Simulation summary

[HSE06@PBE] InAlO3 (R3m), (11-20) surface, 9.7 Å film: ionization energy = 6.92 eV
[LDA] FePtNi2 (Pmmm, No. 47): density of states within about 0.2 eV of the Fermi level = 1.202 states/eV per atom, mean Fermi velocity = 2.465 10⁵ m/s, spin polarisation near the Fermi level = -46.16 %, largest spin moment on one atom = 2.720 μB